First-principles data

At the PET-OMat-S (machine-learned potential) level, Ga3 In1 P3 Sb1 (Pm) (remark: without LO-TO splitting) shows an ω_max(Γ) of 329 cm⁻¹.
According to r2SCAN meta-GGA, A15 V3Au (Pm-3n) (-1.2% biaxial strain in the (001) plane) (remark: without LO-TO splitting) has an ω_max(Γ) of 256 cm⁻¹.
According to r2SCAN meta-GGA, Cd1 Pb1 Se4 Sn2 (P2/m) (+1.6% (001) biaxial strain, out-of-plane dimension fixed) (remark: without LO-TO splitting) has an ω_max(Γ) of 148 cm⁻¹.
At the GGA-PBEsol level, P2 Sc1 Si2 Zr1 (P4mm) (remark: without LO-TO splitting) shows an ω_max(Γ) of 353 cm⁻¹.
According to GGA-PBEsol, Co4 Nb3 Zn1 (R-3m) (remark: without LO-TO splitting) has an ω_max(Γ) of 239 cm⁻¹.
At the r²SCAN+D3(BJ) level, YAP (YAlO3) (remark: without LO-TO splitting) shows an ω_max(Γ) of 748 cm⁻¹.
At the MACE-MPA-0 (machine-learned potential) level, FeNi2Ge (Fm-3m) (remark: without LO-TO splitting) shows an ω_max(Γ) of 206 cm⁻¹.
At the GGA-PBEsol level, Ba4 O5 Pb1 (I4) (+1% biaxial strain parallel to (001)) (remark: without LO-TO splitting) shows an ω_max(Γ) of 369 cm⁻¹.
At the HSE06 hybrid DFT level, Cd1 Hg1 Mg1 Te4 Zn1 (Cm) (-3% biaxial strain parallel to (010)) (remark: without LO-TO splitting) shows an ω_max(Γ) of 259 cm⁻¹.
According to r2SCAN meta-GGA, Ge1 O5 Y2 (Cmc21) (lattice parameters set to Bi2GeO5 values) (remark: without LO-TO splitting) has an ω_max(Γ) of 799 cm⁻¹.
At the PET-OMat-S (machine-learned potential) level, Ge1 Hf1 Mg4 O8 (F-43m) (remark: without LO-TO splitting) shows an ω_max(Γ) of 790 cm⁻¹.
At the GGA-PBEsol level, C4 Nb2 Si1 Ti1 (P3m1) (remark: without LO-TO splitting) shows an ω_max(Γ) of 703 cm⁻¹.
According to PET-OMAD-S (machine-learned potential), Al3 Ba1 Zn2 (P6/mmm) (remark: without LO-TO splitting) has an ω_max(Γ) of 292 cm⁻¹.
At the MACE-MPA-0 (machine-learned potential) level, Cu1 In1 Sn2 (P4/mmm) (remark: without LO-TO splitting) shows an ω_max(Γ) of 121 cm⁻¹.
At the r²SCAN+D3(BJ) level, Hf2 S1 Se2 Te1 (P3m1) (uniaxial strain ∥ [11-20]: +0.75%) (remark: without LO-TO splitting) shows an ω_max(Γ) of 294 cm⁻¹.
At the r2SCAN meta-GGA level, InSn (P63/mmc) (remark: without LO-TO splitting) shows an ω_max(Γ) of 123 cm⁻¹.
According to HSE06 hybrid DFT, WRu2Ni (P4/mmm) (+2% uniaxial strain along [001], other dimensions held) (remark: doubtful: differences from other cells or methods may come from unequal k-meshes, smearings or other settings; without LO-TO splitting) has an ω_max(Γ) of 248 cm⁻¹.
According to GGA-PBEsol, Mg2 O8 P2 Sr1 (R-3) (remark: without LO-TO splitting) has an ω_max(Γ) of 1160 cm⁻¹.
At the CHGNet 0.3.0 (machine-learned potential) level, TiAl3-type TaPd3 (+3% (001) biaxial strain, out-of-plane dimension fixed) (remark: without LO-TO splitting) shows an ω_max(Γ) of 119 cm⁻¹.
According to r²SCAN+D3(BJ), Pt1 S2 Sn1 Te2 (P3m1) (+1% biaxial strain parallel to (0001)) (remark: without LO-TO splitting) has an ω_max(Γ) of 298 cm⁻¹.
At the HSE06 hybrid DFT level, Ba2CoAuN (P4/mmm) (remark: without LO-TO splitting) shows an ω_max(Γ) of 756 cm⁻¹.
At the PET-OMAD-S+D3(BJ) (machine-learned potential) level, Al2 C1 O1 (R-3m) (remark: without LO-TO splitting) shows an ω_max(Γ) of 775 cm⁻¹.
According to r2SCAN meta-GGA, Cd1 Mg1 S2 (P4/mmm) (remark: without LO-TO splitting) has an ω_max(Γ) of 280 cm⁻¹.
According to r2SCAN meta-GGA, As2 Cs1 Mg4 P1 (P4/mmm) (+2% biaxial strain parallel to (100)) (remark: without LO-TO splitting) has an ω_max(Γ) of 319 cm⁻¹.
According to vdW-DF-C09, Ni1 Pt1 S4 (P2/m) (remark: doubtful: it relaxed to a cell whose proportions differ from the given one's by over 8%; without LO-TO splitting) has an ω_max(Γ) of 351 cm⁻¹.
According to BEEF-vdW, AgGeP (R3m) (on the lattice of AuGeP) (remark: without LO-TO splitting) has an ω_max(Γ) of 423 cm⁻¹.
According to vdW-DF-C09, Al2 Pt2 Ta1 V1 (P-4m2) (remark: without LO-TO splitting) has an ω_max(Γ) of 345 cm⁻¹.
At the r2SCAN meta-GGA level, Hf1 Na2 Rb2 S4 (C222) (remark: without LO-TO splitting) shows an ω_max(Γ) of 374 cm⁻¹.
At the GGA-PBEsol level, As1 Hg2 P1 Sr2 (P-6m2) (remark: without LO-TO splitting) shows an ω_max(Γ) of 152 cm⁻¹.
According to SevenNet-0 (machine-learned potential), Ag1 Au1 Ba2 Sb2 (Pc) (remark: without LO-TO splitting) has an ω_max(Γ) of 133 cm⁻¹.
According to SevenNet-l3i5 (machine-learned potential), Cu1 Ru1 (Pmma) (remark: without LO-TO splitting) has an ω_max(Γ) of 262 cm⁻¹.
At the DFT-LDA level, Pd2 Pt1 V1 (P4/mmm) (remark: without LO-TO splitting) shows an ω_max(Γ) of 226 cm⁻¹.